DFT results

1. a C vacancy near the interface of SiO2 on the polar faces of 4H-SiC, 0.6 Å into the 4H-SiC from interface 2, the C face, (000-1), of 4H-SiC against SiO2, at a site bonded to 4 Si, Fermi level at the VBM of 4H-SiC, against graphite: DFT (r2SCAN) (remark: one site in one model; the defect moves or rebonds away from this site; not checked against measurements) E^f (q = +2) 1.95 eV, E^f (q = +1) 2.89 eV
2. atomic Co adsorbed on Co/Si-terminated CoSi(100) precovered with 13.7 Si per nm², lateral cell area: 1.17 nm²: r2SCAN+rVV10//rev-vdW-DF2 (remark: the same calculation in rev-vdW-DF2 missed its lab check on clean surfaces; the slab's lower magnetic state isn't used) ΔE_f (reference: Co(s)) -0.11 eV
3. substitutional Cl on the O site in amorphous In-Ga-O (In:Ga = 1:1), at an O site with original bond lengths of 1.84 and 1.84 Å (Ga–O) and 2.18 Å (In–O), E_F at the CBM, relative to ½Cl2 and ½O2: HSE06 (relaxed in HSE06) (remark: a learned potential made the glass; not checked against measurements; one site in one model) defect formation energy E^f[X^q] for q = +1 2.25 eV
4. missing Si atom close to the SiO2/Si(110) heterointerface, on the Si side, 2.9 Å from interface 1, site with 4 Si nearest neighbors, Fermi level at the Si valence band maximum, Si reservoir: hybrid DFT (HSE06) (remark: one site in one model; not checked against measurements) E^f (q = 0) 3.77 eV, E^f (q = -1) 4.45 eV
5. adsorbed cyclic C(CC)CCHCHCH on the CoAl(110) surface exposing both Al and Co: rev-vdW-DF2 (remark: this method missed its lab check) ΔE_form (ref. CH4(g) and H2(g)) 8.62 eV
6. Hf(NH2)(HF)F adsorbed on HfN(100) exposing both Hf and N atoms: r2SCAN+rVV10//rev-vdW-DF2 (remark: the same calculation in rev-vdW-DF2 missed its lab check; the program warned about an electronic state; some starts fell apart, so it may be short-lived) ΔE_f [Hf(s), HF(g), NH3(g), H2(g) reference] -4.37 eV
7. BC adsorbed on RhAl(110) exposing both Al and Rh atoms: RPBE//rev-vdW-DF2 (remark: the same calculation in rev-vdW-DF2 missed its lab check) E_f [BH3(g)/CH4(g)/H2(g) reference] 2.13 eV
8. O2 as a molecular interstitial in an amorphous oxide with cation composition In:Zn = 2:1, site next to a void, relaxing at q = 0 to triplet O2 with no O–metal bonds, Fermi level at the CBM, referenced to gas-phase O2: DFT (r2SCAN) (remark: a learned potential made the glass; not checked against measurements, and a related check on crystals missed; without dispersion; one site in one model) defect formation energy E^f[X^q] for q = 0 1.03 eV, defect formation energy E^f[X^q] for q = -1 0.53 eV, defect formation energy E^f[X^q] for q = -2 0.41 eV
9. RuO(cymene) adsorbed on Ru(10-15), cymene: p-cymene: RPBE//rev-vdW-DF2 (remark: the same calculation in rev-vdW-DF2 missed its lab check; a bond is so stretched that an adsorbate may be little more than its pieces) ΔE_f [Ru(s), CH4(g), H2O(g), H2(g) reference] 9.74 eV
10. CFO adsorbate on W(110): rev-vdW-DF2 (remark: this method missed its lab check) energy of formation from H2O(g), CH4(g), HF(g) and H2(g) 0.72 eV
11. cyclo[CCCHCHCH] adsorbed on Mo(110): RPBE//rev-vdW-DF2 (remark: the same calculation in rev-vdW-DF2 missed its lab check) ΔE_form (ref. CH4(g) and H2(g)) 5.71 eV
12. O-site N dopant in amorphous InGaZnO (In/Ga/Zn = 3/2/1), for E_F at the conduction band minimum and ½N2 and ½O2 reservoirs, at the oxygen site formerly bound to indium at 2.08, 2.13 and 2.27 Å: hybrid DFT (HSE06) (remark: a learned potential made the glass; not checked against measurements, and a related check on crystals missed; a single hole may be bound too weakly; one site in one model) defect formation energy E^f[X^q] for q = 0 4.58 eV
13. O-site Cl dopant in amorphous InGaZnO (In/Ga/Zn = 5/1/3), Fermi level at the conduction band edge, reference states ½Cl2 and ½O2, oxygen site with original nearest neighbors Zn (2.10 Å) and In (2.10, 2.12, 2.33 Å): DD-PBE0 (remark: a learned potential made the glass; not checked against measurements; one site in one model) defect formation energy E^f[X^q] for q = +1 1.69 eV
14. O at an interstitial site in amorphous In-Ga-Zn oxide (In:Ga:Zn = 2:1:3 at. ratio), at a site where it rests at charge 0 as a peroxide ion, with O bonded to Zn at 1.90 Å, Zn at 2.05 Å, and O bonded to Zn at 2.08 Å, Zn at 2.12 Å, In at 2.14 Å, Fermi level at the conduction band minimum, against ½O2: DFT (r2SCAN) (remark: a learned potential made the glass; not checked against measurements, and a related check on crystals missed; a single hole may be bound too weakly; one site in one model) defect formation energy E^f[X^q] for q = -1 -0.06 eV
15. O-site N dopant in amorphous InGaZnO (In/Ga/Zn = 2/3/1), at an O site with original bond lengths of 1.84 and 1.87 Å (Ga–O) and 2.07 Å (In–O), E_F at the CBM, relative to ½N2 and ½O2: DD-PBE0 (remark: a learned potential made the glass; not checked against measurements, and a related check on crystals missed; one site in one model) defect formation energy E^f[X^q] for q = +1 6.73 eV, defect formation energy E^f[X^q] for q = -1 3.09 eV
16. SiHI2 on the Ni/Si-terminated NiSi(010) surface (b < a < c setting): r2SCAN+rVV10//rev-vdW-DF2 (remark: the same calculation in rev-vdW-DF2 missed its lab check; a bond is so stretched that an adsorbate may be little more than its pieces; some starts fell apart, so it may be short-lived) E_f [HI(g)/SiH4(g)/H2(g) reference] -3.02 eV
17. SiHCl2 adsorbed on the Si-terminated (111) face of CoSi2 after preadsorption of 6.3 CH2CHCH2 species per nm², lateral cell area: 1.12 nm²: RPBE//rev-vdW-DF2 (remark: the same calculation in rev-vdW-DF2 missed its lab check on clean surfaces; the surface itself rearranges; an adsorbed state may be short-lived; the search may have missed a lower arrangement of the layer) E_f [HCl(g)/SiH4(g)/H2(g) reference] 0.27 eV
18. O-site N dopant in amorphous InGaZnO (In/Ga/Zn = 2/2/1), at an O site with original bond lengths of 1.86 and 1.92 Å (Ga–O) and 2.17 Å (In–O), E_F at the CBM, relative to ½N2 and ½O2: HSE06 (relaxed in HSE06) (remark: a learned potential made the glass; not checked against measurements, and a related check on crystals missed; one site in one model) defect formation energy E^f[X^q] for q = +1 5.81 eV, defect formation energy E^f[X^q] for q = 0 4.60 eV, defect formation energy E^f[X^q] for q = -1 3.55 eV
19. atomic H adsorbed on Al/Ni-terminated NiAl(110) precovered with 8.5 CO per nm², lateral cell area: 0.94 nm²: r2SCAN+rVV10//rev-vdW-DF2 (remark: the same calculation in rev-vdW-DF2 missed its lab check on clean surfaces) energy of formation from H2(g) 0.13 eV, E_ads − E_ads(clean surface), positive if weaker 0.58 eV
20. nitrogen-on-oxygen substitutional defect in InGaZnO4 (amorphous, 270 K/ps cooling), O site originally coordinated by Zn (1.93 Å) and two In (2.06, 2.13 Å), E_F at the CBM, referenced to ½N2 and ½O2: HSE06 (relaxed in HSE06) (remark: a learned potential made the glass; not checked against measurements, and a related check on crystals missed; one site in one model) defect formation energy E^f[X^q] for q = 0 4.64 eV, defect formation energy E^f[X^q] for q = -1 4.69 eV
21. Nb4N3 (I4/mmm, no. 139), neutral Nb vacancy (VNb): DFT (r2SCAN) (remark: not checked against measurements) E_f (bulk Nb reference) 1.73 eV
22. MoNF3* on the Mo/N-terminated β-Mo2N(001) surface: optB88-vdW//rev-vdW-DF2 (remark: the same calculation in rev-vdW-DF2 missed its lab check) ΔE_f [Mo(s), HF(g), NH3(g), H2(g) reference] -4.61 eV
23. CH2C(O)CHC(CH)O(ads) on O-precovered Rh(111) with an O areal density of 6.0 × 10^14 cm⁻², lateral cell area: 1.01 nm²: optB88-vdW//rev-vdW-DF2 (remark: the same calculation in rev-vdW-DF2 missed its lab check on clean surfaces) E_f [CH4(g)/H2O(g)/H2(g) reference] 6.51 eV, E_ads − E_ads(clean surface), positive if weaker 1.04 eV
24. adsorbed CCN on the Si-terminated (011) surface of MnP-type RhSi (axis convention b < a < c): rev-vdW-DF2 (remark: this method missed its lab check) E_f [CH4(g)/NH3(g)/H2(g) reference] 4.72 eV